Simulation summary

Si(100)-(2×1), with one NH2 and one H on each dimer, and every NH2 on the same side of the row, reaction N-H* + Sn(NMe2)4 → N-Sn(NMe2)3* + HNMe2 (first ligand exchange), 1.18 nm² cell; r²SCAN+rVV10 (remark: its k-points omit Γ, so the gap may be too wide); vacuum-referenced LUMO level of the slab after the step and desorption of any gaseous product -2.51 eV
α-cristobalite SiO2(101) with 4.9 single silanols per nm², reaction O-InMe2* + tBuOH → O-InMe(OtBu)* + CH4 (co-reactant's ligand exchange; following O-H* + InMe3 → O-InMe2* + CH4; the grafted In is bonded to one O and one OH of the surface), 1.63 nm² cell; HSE06-D3(BJ)//r²SCAN+rVV10; vacuum-referenced LUMO level of the slab after the step and desorption of any gaseous product -1.18 eV
hydrogen-terminated germanium (111) with one Ge-H bond per top-layer atom, etch step (*Ge)SiF3 + HF(g) → *GeH + SiF4(g) (HF breaking the last Si-Ge back bond), 1.25 nm² cell; r²SCAN+rVV10 (remark: its k-points omit Γ, so the gap may be too wide); E_LUMO − E_vac of the slab (after the step, any gaseous product desorbed) -3.20 eV
−3.0% biaxially strained Si(001)-2×1 with H termination, neutral Al atom on Si's site, 2.22 nm² cell; r²SCAN+rVV10 (remark: its k-points omit Γ, so the gap may be too wide); lowest unoccupied level of the slab (with Al in the third atomic layer (between the dimer rows), relative to vacuum) -4.79 eV; highest occupied level of the slab (with Al in the third atomic layer (under a dimer row), relative to vacuum) -4.98 eV; lowest unoccupied level of the slab (with Al in the third atomic layer (under a dimer row), relative to vacuum) -4.83 eV
(0001) surface of β-Si3N4 covered with NH2 (6.0 nm⁻²) and NH (6.0 nm⁻²), reaction N-InMe2* + N2H4 → N-InMe(NHNH2)* + CH4 (co-reactant's ligand exchange; following N-H* + InMe3 → N-InMe2* + CH4; the grafted In is bonded to one N and two NH2 of the surface), 1.50 nm² cell; HSE06-D3(BJ)//r²SCAN+rVV10; vacuum-referenced LUMO level of the slab after the step and desorption of any gaseous product -1.11 eV